Calculations on the (11-20) surface of In5N4P in R3m (3.6 Å film) with LDA yield an ionization potential of 5.64 eV. With HSE06, we obtain for Hf substituting for Ta in CsB2TaO6 in Pmn21 (1 in 4) a calculated widest gap near the Fermi level of 3.407 eV, a calculated gap between filled and empty levels of 2.041 eV, a net spin moment of the cell of 1 μB and a largest spin moment on one atom of 0.815 μB. With PBEsol, we obtain for copper-site zinc in Cu2CdSnSe2Te2 in Fmm2, #42 (1 in 8) a substitution energy of -0.28 eV. With HSE06, we obtain for the (101) facet of Ta3NbMn2 in P4/mmm, #123 (11.7 Å film) (remark: doubtful: it includes the strain energy of another functional's geometry) a surface energy of 3.32 J/m². With r²SCAN, we obtain for the (110) facet of LaY3Ag2 in P4/mmm, #123 (7.6 Å film) a density of states within about 0.2 eV of the Fermi level of 1.254 states/eV per atom. With r²SCAN, we obtain for the (100) facet of HfZrTi2As2 in I4mm, #107 (7.5 Å film) a density of states within about 0.2 eV of the Fermi level of 0.970 states/eV per atom. Calculations on Ta substituting for Mg in Mg2C3 in Pnnm (1 in 16) with r²SCAN yield a lattice constant a of 5.275 Å, a lattice constant b of 6.438 Å, a lattice constant c of 3.688 Å, a mean distance from the doped site to its 5 nearest neighbours of 2.159 Å and a change in volume per atom of -0.024 %. With PBEsol, we obtain for a neutral niobium vacancy (next to 3 Nb and 5 W) in Nb11W5 in Pm-3m, #221 (32-atom cell) a density of states within about 0.4 eV of the Fermi level of 0.947 states/eV per atom. With r²SCAN+D3(BJ), we obtain for a neutral sodium vacancy in NaO in Cmce, #64 (32-atom cell) a net spin moment of the cell of 1 μB and a largest spin moment on one atom of 0.140 μB. Calculations on a neutral Cu vacancy (site 3 of 4) in Pt2NiCu5 in Pmmm (32-atom cell, from the pure elements) with HSE06 (remark: doubtful: it includes the strain energy of another functional's geometry) yield a formation energy of 1.31 eV. With PBEsol, we obtain for Ti2MoAl3 in Cmmm a formation energy of -0.35 eV per atom. Calculations on the (001) facet of SrCuS2 in Cmcm, #63 (4.5 Å film) with r²SCAN yield an electron affinity of 4.63 eV. Calculations on Cd2SiGePAs3 in P1 with LDA yield a mean electron effective mass of 0.04 electron masses. Calculations on Zr substituting for Hf (site 1 of 2) in Hf2TaNb3N6 in P3m1 (1 in 8) with PET-OMat-S (machine-learned potential) yield a substitution energy of 0.05 eV. Calculations on the (0001) surface of Co in R-3m (6.7 Å film) with r²SCAN (remark: doubtful) yield a spin polarisation near the Fermi level of -55.46 %. Calculations on Fe3Ni4Pd in Cmmm, #65 with PBEsol+DMFT yield a largest lasting moment of a d shell in the paramagnet of 2.472 μB and a largest instantaneous moment of a d shell of 2.718 μB. Calculations on ZrPtGa in P-62c with LDA yield a density of states within about 0.4 eV of the Fermi level of 0.415 states/eV per atom. Calculations on Al4N2PSb in Cm, #8 with r²SCAN (remark: doubtful: the cells may differ in a second way, such as a distortion that only some of them made, so their differences needn't come from the stated change) yield a volume of 16.0 Å³ per atom. Calculations on a neutral zinc vacancy in TiNbPdZn in P4mm, #99 (32-atom cell) with r²SCAN yield a density of states within about 0.4 eV of the Fermi level of 0.778 states/eV per atom. Calculations on a neutral indium vacancy in AgAu2InSb2 in P-4m2, #115 (24-atom cell, from the pure elements) with HSE06 (remark: doubtful: it includes the strain energy of another functional's geometry) yield a formation energy of 0.28 eV. With HSE06, we obtain for the (001) surface of Rh8Ni in I4/mmm (5.6 Å film) (remark: doubtful: it includes the strain energy of another functional's geometry) a surface energy of 2.48 J/m². With r²SCAN, we obtain for La6Ru6ZnCd2 in Immm, #71 a density of states within about 0.4 eV of the Fermi level of 0.738 states/eV per atom and an energy of mixing from La2Ru2Zn and La2Ru2Cd in the Immm structure of 3.863 meV/atom. Calculations on HfTa2Ge2 in P4/mbm, #127 with HSE06 yield a calculated band gap of 0.00 eV. With PBEsol+SOC, we obtain for LaPd4Hg in F-43m, #216 a density of states within about 0.4 eV of the Fermi level of 0.439 states/eV per atom.